DFT results

When the Cd₂HgSTe₂ (010) surface in #44 (slab thickness = 4.5 Å) is calculated with HSE06@PBE, the ionization energy is 5.8 eV.
We ran DFT (LDA) on the α-cristobalite O₂Si (100) surface (slab thickness = 7.4 Å) and found that its ionization energy is 8.2 eV. In the lab, O2Si (amorphous) shows an ionisation energy of 9.4 eV.
When the Pb₅S₃Se₂ (010) surface in #71 (slab thickness = 12.2 Å) is calculated with DFT (r2SCAN), the ionization energy is 4.6 eV.
When the (11-20) surface of B4N2PAs in P3m1 (5.9 Å film) is calculated with DFT (LDA) (remark: doubtful: the cells may differ in a second way, such as a distortion that only some of them made, so their differences needn't come from the stated change), the ionization energy is 5.5 eV.
When the AsBiGaIn (11-20) surface in #160 (slab thickness = 8.8 Å) is calculated with DFT (r2SCAN), the ionization energy is 4.6 eV.
We ran r²SCAN+rVV10 on the (010) surface of InAl3AsBi3 in Cm (4.4 Å film) and found that its ionization energy is 5.0 eV.
When the AlAsInP (11-20) surface in #160 (slab thickness = 6.1 Å) is calculated with DFT (LDA), the ionization energy is 5.5 eV.
We ran HSE06@PBE on the B1 MgO (110) surface (slab thickness = 10.4 Å) and found that its ionization energy is 6.0 eV. In experiments on MgO (Fm-3m), the ionisation energy is 6.7 eV (MIES).